1. amorphous 3:2:1 indium-gallium-zinc oxide, Zn atom (bonded to 4 O; 3.31 Å from the defect) at an O vacancy (charge 0; the missing O was bonded to 1 In, 2 Ga and 1 Zn; nearest metals In at 1.6 Å, Ga at 1.6 Å, Ga at 2.7 Å, Zn at 3.1 Å and Ga at 3.2 Å): r2SCAN meta-GGA (remark: not checked against measurements; a learned potential made the glass; the structure isn't a minimum in HSE06; with the core hole its sign may differ) initial-state Zn 1s binding-energy shift (relative to its element's mean in the defect-free film) 0.10 eV, initial-state Zn 1s binding-energy shift (relative to the same atom without the defect) -0.11 eV
2. amorphous ternary oxide containing gallium and zinc in a mole ratio of 1 to 5, Zn atom (bonded to 3 O and 1 H; to 4 O without the defect; 1.59 Å from the defect) at an O vacancy holding two H (charge 0; as two H on metals; the missing O was bonded to 4 Zn; nearest metals Zn at 1.6 Å, Zn at 2.1 Å, Zn at 2.1 Å, Zn at 2.7 Å and Zn at 3.5 Å): r2SCAN meta-GGA (remark: not checked against measurements; a learned potential made the glass; includes a lasting rearrangement of the glass; with the core hole its sign may differ) initial-state Zn 1s binding-energy shift (relative to its element's mean in the defect-free film) 0.70 eV, initial-state Zn 1s binding-energy shift (relative to the same atom without the defect) 0.56 eV
3. amorphous 5:1:6 indium-gallium-zinc oxide, Zn atom (with a share of the trapped electrons; neighbours O at 1.92, 2.04 and 2.36 Å; nearest metal Zn at 2.43 Å; 1.55 Å from the defect) at an O vacancy with one H 2.4 Å away (charge -1; as H on metal; the missing O was bonded to 1 In and 2 Zn; the metals nearest to the vacant site are Zn at 1.5 Å, Zn at 1.6 Å, In at 2.4 Å, Zn at 2.8 Å and Zn at 2.9 Å): r2SCAN meta-GGA (remark: not checked against measurements; a learned potential made the glass; it may ionize in a larger cell; metals trap two of the electrons, and in HSE06 such forms are almost never as stable as charge +1; without the cell's charged background, about 0.2 eV higher per unit of positive charge; with the core hole its sign may differ) initial-state Zn 1s binding-energy shift (relative to its element's mean in the defect-free film) 0.70 eV, initial-state Zn 1s binding-energy shift (relative to the same atom without the defect) 0.61 eV
4. amorphous In-Ga-Zn oxide (In:Ga:Zn = 1:1:4), Zn atom (bonded to 4 O; to 5 O without the defect; 2.79 Å from the defect) at an O vacancy (charge 0; the missing O was bonded to 2 Ga and 2 Zn; nearest metals Ga at 1.5 Å, Ga at 1.6 Å, Zn at 2.5 Å, Zn at 2.8 Å and Zn at 3.3 Å): r2SCAN meta-GGA (remark: not checked against measurements; a learned potential made the glass; includes a lasting rearrangement of the glass; with the core hole its sign may differ) initial-state Zn 1s binding-energy shift (relative to its element's mean in the defect-free film) 0.21 eV, initial-state Zn 1s binding-energy shift (relative to the same atom without the defect) 0.10 eV
5. amorphous 2:1:2 indium-gallium-zinc oxide, Zn atom (bonded to 4 O; 2.80 Å from the defect) at interstitial H (charge -1; as H on metal; nearest metals In at 1.8 Å, In at 2.2 Å, Ga at 2.7 Å, Zn at 2.8 Å and Ga at 2.9 Å): r2SCAN meta-GGA (remark: not checked against measurements; a learned potential made the glass; usually not the lowest form at this charge; without the cell's charged background, about 0.2 eV higher per unit of positive charge; with the core hole its sign may differ) initial-state Zn 1s binding-energy shift (relative to its element's mean in the defect-free film) -0.20 eV, initial-state Zn 1s binding-energy shift (relative to the same atom without the defect) -0.09 eV
6. amorphous ternary oxide containing gallium and zinc in a mole ratio of 1 to 1, Zn atom (bonded to 4 O; 2.65 Å from the defect) at interstitial H (charge -1; as a hydroxyl; nearest metals Ga at 2.4 Å, Ga at 2.6 Å, Zn at 2.7 Å, Ga at 2.8 Å and Ga at 2.8 Å): r2SCAN meta-GGA (remark: not checked against measurements; a learned potential made the glass; metals trap two of the electrons; without the cell's charged background, about 0.2 eV higher per unit of positive charge; with the core hole its sign may differ) initial-state Zn 1s binding-energy shift (relative to its element's mean in the defect-free film) 0.19 eV, initial-state Zn 1s binding-energy shift (relative to the same atom without the defect) 0.08 eV
7. amorphous 1:3:6 indium-gallium-zinc oxide, Zn atom (bonded to 5 O; 2.37 Å from the defect) at an O vacancy (charge +2; the missing O was bonded to 3 In and 1 Zn; nearest metals Zn at 2.4 Å, In at 2.4 Å, In at 2.5 Å, In at 2.7 Å and In at 2.9 Å): r2SCAN meta-GGA (remark: not checked against measurements; a learned potential made the glass; includes a lasting rearrangement of the glass; without the cell's charged background, about 0.2 eV higher per unit of positive charge; with the core hole its sign may differ) initial-state Zn 1s binding-energy shift (relative to its element's mean in the defect-free film) 0.22 eV, initial-state Zn 1s binding-energy shift (relative to the same atom without the defect) 0.01 eV
8. amorphous Ga-Zn oxide (Ga:Zn = 5:1), Zn atom (bonded to 4 O; 3.61 Å from the defect) at interstitial H (charge -1; as H on metal; nearest metals Ga at 1.6 Å, Ga at 1.6 Å, Ga at 2.9 Å, Ga at 3.0 Å and Ga at 3.3 Å): r2SCAN meta-GGA (remark: not checked against measurements; a learned potential made the glass; usually not the lowest form at this charge; without the cell's charged background, about 0.2 eV higher per unit of positive charge; with the core hole its sign may differ) initial-state Zn 1s binding-energy shift (relative to its element's mean in the defect-free film) -0.28 eV, initial-state Zn 1s binding-energy shift (relative to the same atom without the defect) -0.20 eV